tetragonal La4YGa5 (P4/mmm) was studied in r2SCAN, where its electron occupation of the 4s subshell per gallium atom equals 1.2, its E_F-referenced center of mass of the occupied Ga 4s partial DOS equals -5.95 eV, its electron occupation of the 4p subshell per gallium atom equals 1.9 and its E_F-referenced center of mass of the occupied Ga 4p partial DOS equals -1.54 eV.